Relaxed structures from a DFT study of Al on Si's site next to a vacancy of C in SiC (P63mc)

They can include metastable forms and reference structures, such as a clean host or a free molecule. Learned potentials proposed many of the starting structures, and made any amorphous part.

A periodic cell (AlC199Si199, charge +1), relaxed in r2SCAN:
399
Lattice="15.3893 0 0 -7.6947 13.3275 0 0 0 20.1545" pbc="T T T"
Si 3.078 0 -0.002
Si 6.155 0 -0.002
Si 9.233 0 -0.002
Si -1.539 2.666 0.008
Si -1.539 7.997 -0.001
Si -3.078 10.662 -0.002
Si 0 10.662 -0.002
C 3.078 0 1.89
C 6.155 0 1.889
C 9.233 0 1.89
C -1.54 2.666 1.909
C 1.543 2.667 1.885
C 4.618 2.667 1.887
C 7.693 2.667 1.887
C 10.767 2.667 1.885
C 0.003 5.335 1.885
C 3.078 5.332 1.887
C 6.155 5.332 1.888
C 9.232 5.332 1.888
C 12.307 5.335 1.885
C -4.619 7.998 1.887
C -1.539 7.997 1.89
C 1.54 7.998 1.887
C 4.617 7.997 1.888
C 7.694 7.997 1.888
C -6.156 10.661 1.887
C -3.078 10.662 1.889
C 0 10.662 1.889
C 3.077 10.661 1.887
C 6.155 10.661 1.887
C 4.615 13.323 1.885
C 7.696 13.323 1.885
Si 0.015 1.769 2.518
Si 3.082 1.778 2.517
Si 6.155 1.778 2.516
Si 9.229 1.778 2.517
Si 12.296 1.769 2.518
Si 1.54 4.444 2.513
Si 4.617 4.443 2.516
Si 7.693 4.443 2.516
Si 10.771 4.444 2.513
Si -1.54 4.46 2.518
Si -3.081 7.112 2.517
Si 0.002 7.112 2.517
Si 3.078 7.109 2.516
Si 6.155 7.108 2.516
Si 9.232 7.109 2.516
Si -4.618 9.774 2.516
Si -1.539 9.775 2.517
Si 1.539 9.774 2.516
Si 4.616 9.773 2.516
Si 7.694 9.773 2.516
Si -6.154 12.436 2.517
Si -3.078 12.439 2.517
Si -0.001 12.439 2.517
Si 3.075 12.436 2.517
Si 6.155 12.438 2.513
C 0.078 1.732 4.403
C 12.232 1.732 4.403
C 3.094 1.778 4.416
C 6.155 1.777 4.415
C 9.216 1.778 4.416
C 1.538 4.443 4.413
C 4.617 4.444 4.414
C 7.693 4.444 4.414
C 10.772 4.443 4.413
C -1.54 4.534 4.403
C -3.088 7.123 4.416
C 0.009 7.123 4.416
C 3.078 7.109 4.414
C 6.155 7.108 4.414
C 9.232 7.109 4.414
C -4.617 9.774 4.415
C -1.54 9.776 4.415
C 1.538 9.774 4.415
C 4.616 9.773 4.414
C 7.694 9.773 4.414
C -6.148 12.424 4.416
C -3.077 12.439 4.415
C -0.002 12.439 4.415
C 3.069 12.424 4.416
C 6.155 12.439 4.413
Al -1.54 2.666 4.886
Si 3.08 -0.001 5.032
Si 6.155 0 5.035
Si 9.23 -0.001 5.032
Si 1.551 2.659 5.016
Si 4.622 2.666 5.032
Si 7.688 2.666 5.032
Si 10.759 2.659 5.016
Si -3.079 5.346 5.016
Si 0 5.346 5.016
Si 3.078 5.332 5.031
Si 6.155 5.333 5.034
Si 9.232 5.332 5.031
Si -4.621 8.002 5.032
Si -1.54 8 5.032
Si 1.542 8.002 5.032
Si 4.617 7.996 5.034
Si 7.693 7.996 5.034
Si -6.154 10.657 5.032
Si -3.078 10.662 5.035
Si -0.001 10.662 5.035
Si 3.075 10.657 5.032
Si 6.155 10.661 5.031
Si -7.683 13.32 5.016
Si 4.604 13.32 5.016
C 0.002 0.014 6.919
C 3.077 0.001 6.926
C 6.155 0 6.927
C 9.233 0.001 6.926
C 12.309 0.014 6.919
C 1.528 2.657 6.919
C 4.614 2.664 6.926
C 7.696 2.664 6.926
C 10.783 2.657 6.919
C -3.066 5.327 6.919
C -0.014 5.327 6.919
C 3.076 5.331 6.926
C 6.155 5.332 6.927
C 9.234 5.331 6.926
C -4.615 7.996 6.926
C -1.54 7.997 6.926
C 1.536 7.996 6.926
C 4.616 7.997 6.927
C 7.694 7.997 6.927
C -6.156 10.665 6.926
C -3.078 10.662 6.927
C -0.001 10.662 6.927
C 3.077 10.665 6.926
C 6.155 10.664 6.926
Si 13.85 0.804 7.594
Si 1.548 0.883 7.563
Si 4.618 0.887 7.559
Si 7.692 0.887 7.559
Si 10.762 0.883 7.563
Si 0.073 3.597 7.594
Si 3.086 3.563 7.564
Si 6.155 3.558 7.561
Si 9.224 3.563 7.564
Si 12.238 3.597 7.594
Si -1.54 6.231 7.563
Si 1.55 6.224 7.564
Si 4.619 6.221 7.559
Si 7.691 6.221 7.558
Si 10.76 6.224 7.564
Si -3.078 8.888 7.559
Si -0.001 8.888 7.559
Si 3.081 8.883 7.561
Si 6.155 8.882 7.558
Si 9.23 8.883 7.561
Si 4.619 11.539 7.564
Si 7.691 11.539 7.564
Si -4.615 11.55 7.559
Si -1.54 11.551 7.558
Si 1.536 11.55 7.559
C 1.541 0.888 9.454
C 4.617 0.889 9.454
C 7.694 0.889 9.454
C 10.77 0.888 9.454
C 13.85 0.893 9.453
C -0.004 3.552 9.453
C 3.076 3.554 9.454
C 6.155 3.555 9.454
C 9.234 3.554 9.454
C 12.314 3.552 9.453
C -1.54 6.223 9.454
C 1.538 6.219 9.454
C 4.616 6.22 9.454
C 7.695 6.22 9.454
C 10.772 6.219 9.454
C -3.079 8.886 9.454
C 0 8.886 9.454
C 3.078 8.885 9.454
C 6.155 8.886 9.454
C 9.232 8.885 9.454
C -4.617 11.551 9.454
C -1.54 11.551 9.453
C 1.538 11.551 9.454
C 4.617 11.552 9.454
C 7.693 11.552 9.454
Si 6.155 -0.001 10.079
Si -1.54 2.666 10.089
Si 1.55 2.657 10.085
Si 4.619 2.664 10.08
Si 7.691 2.664 10.08
Si 10.76 2.657 10.085
Si -3.077 5.346 10.085
Si -0.003 5.346 10.085
Si 3.08 5.333 10.083
Si 6.155 5.332 10.08
Si 9.231 5.333 10.083
Si -4.617 8 10.08
Si -1.54 8.004 10.081
Si 1.538 8 10.08
Si 4.617 7.997 10.08
Si 7.694 7.997 10.08
Si -6.153 10.661 10.08
Si -3.077 10.663 10.079
Si -0.002 10.663 10.079
Si 3.074 10.661 10.08
Si 6.155 10.66 10.083
Si -7.682 13.322 10.085
Si -4.611 13.324 10.081
Si 1.532 13.324 10.081
Si 4.603 13.322 10.085
C -0.002 0.001 11.966
C 3.077 0 11.967
C 6.155 0 11.966
C 9.233 0 11.967
C 12.312 0.001 11.966
C -1.54 2.666 11.964
C 1.537 2.666 11.966
C 4.616 2.666 11.966
C 7.694 2.666 11.966
C 10.773 2.666 11.966
C -3.078 5.33 11.966
C -0.001 5.33 11.966
C 3.077 5.331 11.967
C 6.155 5.332 11.967
C 9.233 5.331 11.967
C -4.617 7.997 11.966
C -1.54 7.997 11.967
C 1.538 7.997 11.966
C 4.616 7.997 11.966
C 7.694 7.997 11.966
C -6.157 10.663 11.966
C -3.078 10.662 11.966
C -0.001 10.662 11.966
C 3.078 10.663 11.966
C 6.155 10.662 11.967
Si 0.001 1.777 12.602
Si 3.08 1.776 12.6
Si 6.155 1.777 12.599
Si 9.231 1.776 12.6
Si 12.309 1.776 12.602
Si -1.54 4.445 12.602
Si 1.54 4.444 12.6
Si 4.617 4.443 12.6
Si 7.693 4.443 12.6
Si 10.77 4.444 12.6
Si -3.079 7.111 12.6
Si 0 7.111 12.6
Si 3.078 7.109 12.6
Si 6.155 7.108 12.599
Si 9.232 7.109 12.6
Si -4.617 9.774 12.599
Si -1.54 9.775 12.6
Si 1.538 9.774 12.599
Si 4.616 9.773 12.6
Si 7.694 9.773 12.6
Si -6.154 12.438 12.6
Si -3.077 12.439 12.6
Si -0.002 12.439 12.6
Si 3.075 12.438 12.6
Si 6.155 12.437 12.6
C -0.001 1.778 14.492
C 3.077 1.778 14.492
C 6.155 1.777 14.492
C 9.234 1.778 14.492
C 12.311 1.778 14.492
C -1.539 4.442 14.492
C 1.538 4.443 14.492
C 4.616 4.443 14.492
C 7.694 4.443 14.492
C 10.772 4.443 14.492
C -3.078 7.108 14.492
C -0.001 7.108 14.492
C 3.077 7.108 14.492
C 6.155 7.108 14.492
C 9.233 7.108 14.492
C -4.617 9.774 14.492
C -1.539 9.774 14.493
C 1.538 9.774 14.492
C 4.616 9.774 14.492
C 7.694 9.774 14.492
C -6.157 12.44 14.492
C -3.078 12.439 14.493
C 0 12.439 14.493
C 3.078 12.44 14.492
C 6.155 12.44 14.492
Si -0.001 0 15.118
Si 3.078 0 15.117
Si 6.155 0 15.117
Si 9.233 0 15.117
Si 12.311 0 15.118
Si -1.54 2.666 15.119
Si 1.539 2.666 15.118
Si 4.617 2.666 15.117
Si 7.694 2.666 15.117
Si 10.772 2.666 15.118
Si -3.079 5.331 15.118
Si 0 5.331 15.118
Si 3.078 5.332 15.117
Si 6.155 5.332 15.117
Si 9.232 5.332 15.117
Si -4.618 7.997 15.117
Si -1.539 7.997 15.117
Si 1.539 7.997 15.117
Si 4.616 7.997 15.117
Si 7.694 7.997 15.117
Si -6.156 10.662 15.117
Si -3.078 10.662 15.117
Si -0.001 10.662 15.117
Si 3.077 10.662 15.117
Si 6.155 10.662 15.117
C -0.001 0.001 17.005
C 3.077 0 17.004
C 6.155 0 17.005
C 9.233 0 17.004
C 12.311 0.001 17.005
C -1.539 2.666 17.006
C 1.538 2.666 17.005
C 4.616 2.666 17.004
C 7.694 2.666 17.004
C 10.772 2.666 17.005
C -3.078 5.331 17.005
C -0.001 5.331 17.005
C 3.077 5.331 17.004
C 6.155 5.331 17.004
C 9.233 5.331 17.004
C -4.617 7.997 17.004
C -1.539 7.997 17.004
C 1.538 7.997 17.004
C 4.616 7.997 17.004
C 7.694 7.997 17.004
C -6.156 10.663 17.004
C -3.078 10.662 17.005
C -0.001 10.662 17.005
C 3.077 10.663 17.004
C 6.155 10.662 17.004
Si 1.539 0.889 17.635
Si 4.616 0.889 17.635
Si 7.694 0.889 17.635
Si 10.772 0.889 17.635
Si 13.85 0.89 17.637
Si -0.001 3.554 17.637
Si 3.078 3.555 17.634
Si 6.155 3.555 17.635
Si 9.232 3.555 17.634
Si 12.311 3.554 17.637
Si -1.539 6.22 17.635
Si 1.539 6.22 17.634
Si 4.616 6.22 17.635
Si 7.694 6.22 17.635
Si 10.771 6.22 17.635
Si -3.078 8.886 17.635
Si -0.001 8.886 17.635
Si 3.077 8.885 17.635
Si 6.155 8.885 17.635
Si 9.233 8.885 17.635
Si -4.617 11.551 17.635
Si -1.539 11.551 17.636
Si 1.538 11.551 17.635
Si 4.616 11.55 17.634
Si 7.694 11.55 17.634
C 1.539 0.889 19.53
C 4.616 0.889 19.531
C 7.694 0.889 19.531
C 10.772 0.889 19.53
C 13.85 0.89 19.534
C -0.001 3.554 19.534
C 3.078 3.555 19.529
C 6.155 3.555 19.529
C 9.232 3.555 19.529
C 12.312 3.554 19.534
C -1.539 6.22 19.53
C 1.539 6.22 19.529
C 4.617 6.22 19.53
C 7.694 6.22 19.53
C 10.771 6.22 19.529
C -3.078 8.885 19.531
C -0.001 8.885 19.531
C 3.078 8.885 19.529
C 6.155 8.885 19.53
C 9.233 8.885 19.53
C 4.616 11.55 19.529
C 7.694 11.55 19.529
C -4.617 11.551 19.531
C -1.539 11.551 19.531
C 1.538 11.551 19.531
Si 1.54 2.666 20.151
Si 4.617 2.666 20.152
Si 7.694 2.666 20.152
Si 10.77 2.666 20.151
Si -3.08 5.333 20.151
Si 0.001 5.333 20.151
Si 3.078 5.332 20.151
Si 6.155 5.332 20.152
Si 9.232 5.332 20.151
Si -4.618 7.997 20.152
Si 1.539 7.997 20.152
Si 4.616 7.997 20.152
Si 7.694 7.997 20.152
Si -6.156 10.662 20.152
Si 3.077 10.662 20.152
Si 6.155 10.662 20.151
Si -7.694 13.326 20.151
Si 4.616 13.326 20.151

A periodic cell (AlC199Si199, net moment 1 μB), relaxed in r2SCAN:
399
Lattice="15.3893 0 0 -7.6947 13.3275 0 0 0 20.1545" pbc="T T T"
Si -0.001 0.001 -0.002
Si 6.156 0.001 -0.002
Si 9.234 0.001 0
Si 12.31 0.001 0
Si -1.54 2.667 -0.001
Si 7.695 2.667 -0.001
Si 10.772 2.666 -0.001
Si -3.078 5.331 0
Si -0.001 5.332 -0.001
Si 6.156 5.332 -0.001
Si 9.233 5.331 0
Si -4.617 7.995 0
Si -1.539 7.996 0
Si 1.539 7.997 0
Si 4.616 7.997 0
Si 7.694 7.996 0
Si -6.156 10.662 -0.001
Si -3.078 10.662 -0.001
Si 0 10.662 -0.001
Si 3.078 10.662 0
Si 6.155 10.662 -0.001
C -0.002 0.003 1.886
C 3.078 0.004 1.885
C 6.157 0.003 1.886
C 9.234 0.002 1.888
C 12.31 0.002 1.888
C -1.54 2.668 1.888
C 1.537 2.67 1.883
C 4.618 2.67 1.883
C 7.695 2.668 1.888
C 10.772 2.667 1.889
C -3.078 5.332 1.889
C -0.001 5.334 1.888
C 3.078 5.334 1.886
C 6.156 5.334 1.888
C 9.233 5.332 1.889
C -4.617 7.997 1.889
C -1.539 7.998 1.889
C 1.538 7.999 1.889
C 4.617 7.999 1.889
C 7.695 7.998 1.889
C -6.156 10.664 1.887
C -3.078 10.664 1.887
C 0 10.663 1.888
C 3.078 10.663 1.89
C 6.155 10.663 1.888
Si -0.001 1.78 2.516
Si 3.078 1.785 2.509
Si 6.156 1.78 2.516
Si 9.233 1.779 2.519
Si 12.311 1.779 2.519
Si -1.539 4.444 2.519
Si 1.538 4.447 2.516
Si 4.617 4.447 2.516
Si 7.694 4.444 2.519
Si 10.772 4.444 2.519
Si -3.078 7.109 2.519
Si -0.001 7.111 2.519
Si 3.078 7.111 2.519
Si 6.156 7.111 2.519
Si 9.233 7.109 2.519
Si -4.617 9.775 2.515
Si -1.538 9.775 2.516
Si 1.538 9.776 2.52
Si 4.617 9.776 2.52
Si 7.693 9.775 2.516
Si -6.157 12.443 2.513
Si -3.078 12.443 2.513
Si 0.001 12.441 2.517
Si 3.078 12.441 2.519
Si 6.154 12.441 2.517
C 0 1.781 4.41
C 3.078 1.793 4.398
C 6.156 1.781 4.41
C 9.233 1.779 4.414
C 12.311 1.779 4.414
C -1.539 4.445 4.415
C 7.695 4.445 4.415
C 10.772 4.445 4.415
C 1.538 4.451 4.41
C 4.618 4.451 4.41
C -3.078 7.111 4.415
C -0.002 7.113 4.415
C 3.078 7.114 4.415
C 6.157 7.113 4.415
C 9.233 7.111 4.415
C -4.617 9.776 4.41
C -1.538 9.777 4.411
C 1.538 9.777 4.417
C 4.617 9.777 4.417
C 7.693 9.777 4.411
C -6.156 12.445 4.406
C -3.078 12.445 4.406
C 0.001 12.441 4.41
C 3.078 12.441 4.414
C 6.154 12.441 4.41
Si -0.003 0.003 5.03
Si 3.078 0.017 5.014
Si 6.158 0.003 5.03
Si 9.233 0.002 5.037
Si 12.311 0.002 5.037
Si -1.539 2.668 5.037
Si 1.538 2.674 5.03
Si 4.617 2.674 5.03
Si 7.694 2.668 5.037
Si 10.772 2.667 5.038
Si -3.078 5.333 5.038
Si -0.001 5.336 5.037
Si 3.078 5.336 5.036
Si 6.156 5.336 5.037
Si 9.233 5.333 5.038
Si -4.617 7.999 5.034
Si -1.541 8.001 5.037
Si 1.538 8.001 5.038
Si 4.617 8.001 5.038
Si 7.696 8.001 5.037
Si -6.155 10.668 5.024
Si -3.08 10.668 5.024
Si -0.002 10.667 5.038
Si 3.078 10.666 5.039
Si 6.157 10.667 5.038
C 3.078 0.047 6.891
C 6.159 0 6.914
C 9.234 0.001 6.926
C 12.311 0.001 6.926
C 15.386 0 6.914
C -1.539 2.667 6.927
C 1.536 2.68 6.914
C 4.619 2.68 6.914
C 7.694 2.667 6.927
C 10.772 2.667 6.928
C -3.079 5.334 6.928
C -0.003 5.338 6.926
C 3.078 5.337 6.925
C 6.158 5.338 6.926
C 9.234 5.334 6.928
C -4.617 8.001 6.926
C -1.544 8.004 6.929
C 1.537 8.002 6.929
C 4.618 8.002 6.929
C 7.699 8.004 6.929
C -6.158 10.666 6.916
C -3.077 10.666 6.916
C -0.006 10.667 6.931
C 3.078 10.665 6.93
C 6.161 10.667 6.931
Si 1.524 0.905 7.547
Si 4.631 0.905 7.547
Si -4.617 11.597 7.474
Si 7.695 0.888 7.557
Si 10.772 0.889 7.558
Si 13.85 0.888 7.557
Si -0.001 3.56 7.555
Si 3.078 3.557 7.552
Si 6.156 3.56 7.555
Si 9.233 3.554 7.558
Si 12.312 3.554 7.558
Si -1.542 6.225 7.557
Si 1.538 6.223 7.557
Si 4.617 6.223 7.557
Si 7.697 6.225 7.557
Si 10.772 6.221 7.557
Si -3.084 8.894 7.552
Si -0.003 8.89 7.558
Si 3.078 8.888 7.558
Si 6.159 8.89 7.558
Si 9.239 8.894 7.552
Si -1.55 11.558 7.555
Si 1.536 11.554 7.557
Si 4.619 11.554 7.557
Si 7.705 11.558 7.555
C 1.475 0.903 9.408
C 4.68 0.903 9.408
C 3.078 3.55 9.447
C 7.706 0.882 9.454
C 10.772 0.885 9.454
C 13.839 0.882 9.454
C -0.004 3.561 9.451
C 6.159 3.561 9.451
C 9.233 3.553 9.454
C 12.311 3.553 9.454
C -1.546 6.227 9.454
C 1.538 6.221 9.453
C 4.617 6.221 9.453
C 7.701 6.227 9.454
C 10.772 6.216 9.455
C -3.098 8.892 9.452
C -0.006 8.886 9.455
C 3.078 8.885 9.454
C 6.161 8.887 9.455
C 9.254 8.892 9.452
C 1.527 11.55 9.455
C 4.628 11.55 9.455
C -1.591 11.553 9.456
C 7.746 11.553 9.456
Si 0.002 0.012 10.073
Si 6.153 0.012 10.073
Si 9.235 0.001 10.079
Si 12.309 0.001 10.079
Si -1.538 2.662 10.075
Si 1.537 2.652 10.066
Si 4.618 2.652 10.066
Si 7.693 2.662 10.075
Si 10.772 2.663 10.076
Si -0.001 5.333 10.077
Si 3.078 5.325 10.073
Si 6.156 5.333 10.077
Si 9.233 5.327 10.078
Si 12.311 5.327 10.078
Si -1.539 8.001 10.083
Si 1.538 7.996 10.077
Si 4.617 7.996 10.077
Si 7.694 8.001 10.083
Si 10.772 7.983 10.085
Si -6.127 10.632 10.142
Si -3.107 10.632 10.142
Si -0.019 10.657 10.084
Si 3.078 10.659 10.079
Si 6.174 10.657 10.084
Al -4.617 13.305 10.051
C 1.541 2.655 11.96
C 4.614 2.655 11.96
C 7.694 2.661 11.965
C 10.772 2.662 11.966
C 13.851 2.661 11.965
C 0 5.327 11.966
C 3.078 5.326 11.963
C 6.155 5.327 11.966
C 9.233 5.328 11.967
C 12.311 5.328 11.967
C -1.54 7.994 11.97
C 1.538 7.995 11.966
C 4.617 7.995 11.966
C 7.696 7.994 11.97
C 10.772 7.992 11.973
C -3.078 10.653 12.007
C -0.005 10.66 11.97
C 3.078 10.66 11.967
C 6.16 10.66 11.97
C 9.233 10.653 12.007
C -7.692 13.322 11.968
C -4.617 13.294 12.028
C -1.542 13.322 11.968
C 1.539 13.324 11.968
C 4.616 13.324 11.968
Si 0.002 1.772 12.596
Si 3.078 1.753 12.592
Si 6.153 1.772 12.596
Si 9.232 1.774 12.597
Si 12.312 1.774 12.597
Si -1.538 4.437 12.596
Si 1.541 4.432 12.592
Si 4.615 4.432 12.592
Si 7.693 4.437 12.596
Si 10.772 4.438 12.598
Si -3.078 7.102 12.602
Si 0.001 7.102 12.598
Si 3.078 7.103 12.595
Si 6.154 7.102 12.598
Si 9.233 7.102 12.602
Si -4.617 9.762 12.627
Si -1.532 9.765 12.613
Si 1.539 9.771 12.598
Si 4.616 9.771 12.598
Si 7.687 9.765 12.612
Si -6.151 12.442 12.621
Si -3.083 12.442 12.621
Si -0.003 12.44 12.599
Si 3.078 12.438 12.599
Si 6.159 12.44 12.599
C 0 1.773 14.493
C 3.078 1.775 14.495
C 6.155 1.773 14.493
C 9.233 1.775 14.493
C 12.311 1.775 14.493
C -1.539 4.439 14.492
C 1.539 4.438 14.489
C 4.616 4.438 14.489
C 7.694 4.439 14.492
C 10.772 4.44 14.493
C -3.078 7.105 14.496
C 0 7.104 14.493
C 3.078 7.105 14.491
C 6.155 7.104 14.493
C 9.233 7.105 14.496
C -4.617 9.768 14.512
C -1.535 9.767 14.503
C 1.539 9.771 14.493
C 4.616 9.771 14.493
C 7.691 9.767 14.503
C -6.164 12.431 14.513
C -3.07 12.431 14.513
C 0.001 12.436 14.495
C 3.078 12.437 14.494
C 6.154 12.436 14.495
Si -1.538 2.662 15.115
Si 1.54 2.661 15.115
Si 4.615 2.661 15.115
Si 7.693 2.662 15.115
Si 10.772 2.663 15.116
Si 0.001 5.326 15.114
Si 3.078 5.327 15.113
Si 6.154 5.326 15.114
Si 9.233 5.327 15.117
Si 12.312 5.327 15.117
Si -1.537 7.991 15.121
Si 1.539 7.994 15.115
Si 4.616 7.994 15.115
Si 7.692 7.991 15.121
Si 10.772 7.99 15.125
Si -3.074 10.658 15.128
Si 0.002 10.66 15.12
Si 3.078 10.66 15.116
Si 6.153 10.66 15.12
Si 9.229 10.658 15.128
Si -4.617 13.324 15.119
Si -1.537 13.325 15.123
Si 1.539 13.326 15.116
Si 4.616 13.326 15.116
Si 7.692 13.325 15.123
C 6.158 -0.001 17.01
C 9.234 -0.001 17.006
C 12.311 -0.001 17.006
C 15.387 -0.001 17.01
C 1.538 2.664 17.005
C 4.617 2.664 17.005
C 7.695 2.664 17.005
C 10.772 2.664 17.005
C 13.85 2.664 17.005
C 0 5.329 17.004
C 3.078 5.329 17.003
C 6.155 5.329 17.004
C 9.233 5.329 17.006
C 12.311 5.329 17.006
C -1.539 7.993 17.008
C 1.539 7.995 17.004
C 4.616 7.995 17.004
C 7.694 7.993 17.008
C 10.772 7.992 17.011
C -3.077 10.658 17.014
C 0.001 10.661 17.008
C 3.078 10.661 17.005
C 6.154 10.661 17.008
C 9.232 10.658 17.014
C -4.617 13.326 17.009
Si 1.538 0.888 17.636
Si 4.617 0.888 17.636
Si 7.695 0.888 17.637
Si 10.772 0.888 17.636
Si 13.849 0.888 17.637
Si 0 3.552 17.634
Si 3.078 3.553 17.633
Si 6.156 3.552 17.634
Si 9.233 3.552 17.635
Si 12.311 3.552 17.635
Si -1.539 6.217 17.636
Si 1.539 6.218 17.634
Si 4.616 6.218 17.634
Si 7.694 6.217 17.636
Si 10.772 6.216 17.638
Si -3.078 8.882 17.64
Si 0 8.883 17.637
Si 3.078 8.884 17.635
Si 6.155 8.883 17.636
Si 9.233 8.882 17.64
Si -4.617 11.549 17.639
Si -1.538 11.55 17.639
Si 7.693 11.55 17.639
Si 1.539 11.55 17.637
Si 4.616 11.55 17.637
C 1.538 0.89 19.531
C 4.617 0.89 19.531
C 7.696 0.89 19.532
C 10.772 0.889 19.531
C 13.849 0.89 19.532
C -0.002 3.555 19.529
C 3.078 3.555 19.529
C 6.157 3.555 19.529
C 9.234 3.554 19.531
C 12.311 3.554 19.531
C -1.54 6.219 19.531
C 1.538 6.22 19.53
C 4.617 6.22 19.53
C 7.695 6.219 19.531
C 10.772 6.218 19.533
C -3.078 8.884 19.534
C 0 8.885 19.532
C 3.078 8.885 19.531
C 6.155 8.885 19.532
C 9.233 8.884 19.534
C -4.617 11.551 19.533
C -1.538 11.551 19.533
C 1.539 11.551 19.532
C 4.616 11.551 19.532
C 7.693 11.551 19.533
Si 3.078 0.002 20.152
Si 1.538 2.667 20.151
Si 4.617 2.667 20.151
Si 3.078 5.332 20.152
